Simulation summary

beta-silicon nitride, interstitial C (C$_{\mathrm{i}}$), total spin moment of 1 μB in the -1 charge state and 0 μB in the -2 charge state, with a metastable structure in the -2 charge state | HSE06 (remark: such energies were too low in their lab check) | vertical emission energy if radiative (electron capture at charge -1) 1.02 eV | vertical photoionization energy (electron release from charge -2) 3.69 eV | vertical emission energy if radiative (hole capture at charge -2) 2.08 eV | vertical photoionization energy (hole release from charge -1) 4.74 eV
monoclinic hafnium oxide (space group P2$_1$/c, monoclinic), Mo on the Hf site (Mo$_{\mathrm{Hf}}$), total magnetic moment 0 μB for q = +2 and 1 μB for q = +1 | HSE06 (remark: the host also self-traps holes; such energies were too low in their lab check) | vertical emission energy if radiative (hole capture at charge +1) 1.03 eV | vertical photoionization energy (hole release from charge +2) 2.90 eV
alpha-alumina (space group R$\bar{3}$c, rhombohedral), P on the Al site (P$_{\mathrm{Al}}$), total magnetic moment 1 μB for q = +1 and 0 μB for q = 0 | DD-r2SCAN (remark: one charge is never the lowest (negative U); such values missed their lab check) | vertical emission energy if radiative (electron capture at charge +1) 2.62 eV | vertical photoionization energy (electron release from charge 0) 6.41 eV | vertical emission energy if radiative (hole capture at charge 0) 3.74 eV | vertical photoionization energy (hole release from charge +1) 7.53 eV
low quartz (silica), Ga on the Si site (Ga$_{\mathrm{Si}}$), total spin moment of 2 μB in the +1 charge state and 1 μB in the 0 charge state, with a metastable structure in the 0 charge state | DD-r2SCAN (remark: such values missed their lab check) | vertical emission energy if radiative (electron capture at charge +1) 7.02 eV | vertical photoionization energy (electron release from charge 0) 10.22 eV | vertical emission energy if radiative (hole capture at charge 0) 0.36 eV | vertical photoionization energy (hole release from charge +1) 3.56 eV
HfSiO4 (space group I41/amd), P on Si's site, net spin 1 μB at charge 0 and 0 μB at charge -1 | HISS (remark: one charge is never the lowest (negative U); it has rearranged away from the named sites; such values missed their lab check) | vertical emission energy if radiative (electron capture at charge 0) 0.07 eV | vertical photoionization energy (electron release from charge -1) 5.94 eV | vertical emission energy if radiative (hole capture at charge -1) 2.27 eV | vertical photoionization energy (hole release from charge 0) 8.14 eV
4H-silicon carbide, interstitial Fe (Fe$_{\mathrm{i}}$), total spin moment of 0 μB in the +2 charge state and 1 μB in the +1 charge state, with a metastable structure in the +1 charge state | HSE06 (remark: a lower electronic state was found; such energies were too low in their lab check) | vertical emission energy if radiative (electron capture at charge +2) 1.53 eV | vertical photoionization energy (electron release from charge +1) 2.35 eV | vertical emission energy if radiative (hole capture at charge +1) 0.79 eV | vertical photoionization energy (hole release from charge +2) 1.61 eV
gallium nitride, interstitial W (W$_{\mathrm{i}}$), total spin moment of 2 μB in the +2 charge state and 1 μB in the +1 charge state, with a metastable structure in the +2 charge state | HISS (remark: such values missed their lab check) | vertical emission energy if radiative (electron capture at charge +2) 0.57 eV | vertical photoionization energy (electron release from charge +1) 2.80 eV | vertical emission energy if radiative (hole capture at charge +1) 1.26 eV | vertical photoionization energy (hole release from charge +2) 3.48 eV
IGZO (space group P2/m, monoclinic), oxygen divacancy (V$_{\mathrm{O}}$–V$_{\mathrm{O}}$), ordered-cation model, O site with local environment Ga×1, In×3, mean 2.15 Å, and O site with local environment Ga×1, In×3, mean 2.15 Å, N↑ − N↓ equivalent to 1 μB at q = +3 and 0 μB at q = +2 | r²SCAN (remark: one charge is never the lowest (negative U); such energies were too low in their lab check) | vertical emission energy if radiative (electron capture at charge +3) 0.43 eV | vertical photoionization energy (hole release from charge +3) 1.36 eV